First-principles data

Q: What does LAK on r²SCAN geometries give for an O atom (bonded to 1 In and 2 Ga; 3.33 Å from the defect) at an O vacancy holding one H (charge +1; as H on metal; the missing O was bonded to 1 In and 3 Zn; nearest metals Zn at 1.9 Å, Zn at 2.3 Å, In at 2.6 Å, Zn at 2.9 Å and Ga at 3.2 Å) in InGaZnO4 (amorphous, quench rate = 270 K/ps) (remark: such values missed their lab check; a learned potential made the glass; includes a lasting rearrangement of the glass)?
A: The nuclear quadrupole coupling constant C_Q of ¹⁷O is 4.58 MHz.

Q: What does HSE06 on r²SCAN geometries give for an O atom (bonded to 3 In and 1 Zn; to 3 In without the defect; 2.88 Å from the defect) at interstitial H (charge -1; as H on metal; nearest metals Zn at 1.7 Å, In at 1.9 Å, In at 2.6 Å, Zn at 2.7 Å and In at 3.0 Å) in amorphous oxide with a metal composition of In:Ga:Zn = 2:1:1 (remark: such values missed their lab check; a learned potential made the glass; usually not the lowest form at this charge)?
A: The nuclear quadrupole coupling constant C_Q of ¹⁷O is 3.93 MHz.

Q: What does r2SCAN give for an O atom (neighbours Zn at 1.83 Å (which has 3 O), Ga at 1.93 Å (5 O), In at 2.07 Å (5 O); 2.55 Å from the defect) at interstitial H (charge -1; as H on metal; nearest metals Zn at 1.7 Å, Ga at 1.8 Å, In at 2.6 Å, Ga at 3.2 Å and Zn at 3.2 Å) in amorphous In-Ga-Zn oxide (In:Ga:Zn = 3:1:2) (remark: such values missed their lab check; a learned potential made the glass; usually not the lowest form at this charge)?
A: The nuclear quadrupole coupling constant C_Q of ¹⁷O is 3.90 MHz and the quadrupolar asymmetry is 0.26.

Task: estimate the HSE06 on r²SCAN geometries result for an O atom (bonded to 2 In and 2 Ga; 3.72 Å from the defect) at an O vacancy holding one H (charge +1; as H on metal; the missing O was bonded to 1 In, 1 Ga and 1 Zn; nearest metals Zn at 1.7 Å, Ga at 2.0 Å, In at 2.6 Å, Ga at 3.1 Å and Ga at 3.2 Å) in amorphous oxide with a metal composition of In:Ga:Zn = 1:3:2 (remark: such values missed their lab check; a learned potential made the glass).
Answer: nuclear quadrupole coupling constant C_Q of ¹⁷O 3.98 MHz

Q: What does r2SCAN give for an O atom (bonded to 2 In and 1 Ga; 1.97 Å from the defect) at interstitial H (charge -1; as a hydroxyl; nearest metals In at 2.7 Å, In at 2.7 Å, Ga at 2.9 Å, In at 3.0 Å and In at 3.0 Å) in amorphous In-Ga mixed oxide with a molar In-to-Ga ratio of 1:1 (remark: such values missed their lab check; a learned potential made the glass; metals trap two of the electrons, and in HSE06 such forms are almost never as stable as charge +1)?
A: The nuclear quadrupole coupling constant C_Q of ¹⁷O is -3.84 MHz and the quadrupolar asymmetry is 0.83.

Task: estimate the LAK on r²SCAN geometries result for an O atom (bonded to 2 In and 2 Zn; 3.24 Å from the defect) at interstitial H (charge -1; as a hydroxyl; nearest metals Zn at 2.4 Å, In at 2.4 Å, In at 2.8 Å, Zn at 3.0 Å and In at 3.0 Å) in amorphous In-Zn oxide (In:Zn = 1:2) (remark: such values missed their lab check; a learned potential made the glass; it may ionize in a larger cell; metals trap two of the electrons, and in HSE06 such forms are almost never as stable as charge +1).
Answer: nuclear quadrupole coupling constant C_Q of ¹⁷O 1.95 MHz

Q: What does LAK on r²SCAN geometries give for an O atom (bonded to 3 Ga; 2.66 Å from the defect) at interstitial H (charge +1; as a hydroxyl; nearest metals Ga at 2.3 Å, Ga at 2.5 Å, Ga at 2.5 Å, In at 2.6 Å and Zn at 3.0 Å) in amorphous oxide with a metal composition of In:Ga:Zn = 2:2:1 (remark: such values missed their lab check; a learned potential made the glass)?
A: The nuclear quadrupole coupling constant C_Q of ¹⁷O is 5.12 MHz.

Task: estimate the r²SCAN with semicore states result for an O atom (bonded to 4 In at 2.19 to 2.40 Å) in amorphous In2O3 (a-In2O3) (defect-free, quenched sample 2) (remark: such values missed their lab check; a learned potential made the glass).
Answer: nuclear quadrupole coupling constant C_Q of ¹⁷O 2.48 MHz

Task: estimate the r2SCAN result for an O atom (bonded to 1 In, 2 Ga and 1 Zn at 1.85 to 2.24 Å) (the higher in coupling of 2 such) in amorphous oxide with a metal composition of In:Ga:Zn = 1:2:1 (defect-free, quenched sample 1) (remark: such values missed their lab check; a learned potential made the glass; the sign means little, as η is near 1).
Answer: nuclear quadrupole coupling constant C_Q of ¹⁷O 2.85 MHz and quadrupolar asymmetry 0.97

Q: What does LAK on r²SCAN geometries give for an O atom (bonded to 2 In and 2 Zn at 2.09 to 2.17 Å) in amorphous In-Zn mixed oxide with a molar In-to-Zn ratio of 1:3 (defect-free, quenched sample 1) (remark: such values missed their lab check; a learned potential made the glass)?
A: The nuclear quadrupole coupling constant C_Q of ¹⁷O is 3.85 MHz.

Task: estimate the HSE06 on r²SCAN geometries result for an O atom (bonded to 2 In and 2 Zn at 1.98 to 2.32 Å) in amorphous oxide with a metal composition of In:Ga:Zn = 1:1:4 (defect-free, quenched sample 3) (remark: such values missed their lab check; a learned potential made the glass).
Answer: nuclear quadrupole coupling constant C_Q of ¹⁷O 1.64 MHz

Task: estimate the r²SCAN with semicore states result for an O atom (bonded to 1 In and 2 Ga at 1.86 to 2.11 Å) (the higher in coupling of 2 such) in amorphous oxide with a metal composition of In:Ga:Zn = 1:4:1 (defect-free, quenched sample 1) (remark: such values missed their lab check; a learned potential made the glass).
Answer: nuclear quadrupole coupling constant C_Q of ¹⁷O 3.88 MHz

Task: estimate the r2SCAN result for an O atom (bonded to 1 In and 3 Ga; 2.46 Å from the defect) at interstitial H (charge +1; as a hydroxyl; nearest metals Ga at 2.4 Å, Ga at 2.5 Å, Ga at 2.8 Å, Ga at 2.8 Å and In at 3.2 Å) in amorphous oxide with a metal composition of In:Ga:Zn = 2:3:1 (remark: such values missed their lab check; a learned potential made the glass).
Answer: nuclear quadrupole coupling constant C_Q of ¹⁷O 2.38 MHz and quadrupolar asymmetry 0.64

Q: What does LAK on r²SCAN geometries give for an O atom (bonded to 1 In and 3 Zn; 3.55 Å from the defect) at an O vacancy (charge +2; the missing O was bonded to 4 Zn; nearest metals Zn at 1.9 Å, Zn at 2.0 Å, Zn at 2.1 Å, Zn at 2.5 Å and Zn at 2.9 Å) in amorphous In-Zn mixed oxide with a molar In-to-Zn ratio of 1:5 (remark: such values missed their lab check; a learned potential made the glass; the sign means little, as η is near 1)?
A: The nuclear quadrupole coupling constant C_Q of ¹⁷O is 1.70 MHz.

Task: estimate the r2SCAN result for an O atom (bonded to 3 In and 1 Zn; to 2 In and 1 Zn without the defect; 2.46 Å from the defect) at interstitial H (charge -1; as H on metal; nearest metals In at 1.9 Å, In at 2.0 Å, Ga at 2.8 Å, Ga at 3.0 Å and In at 3.1 Å) in amorphous oxide with a metal composition of In:Ga:Zn = 10:1:1 (remark: such values missed their lab check; a learned potential made the glass; usually not the lowest form at this charge).
Answer: nuclear quadrupole coupling constant C_Q of ¹⁷O -3.38 MHz and quadrupolar asymmetry 0.27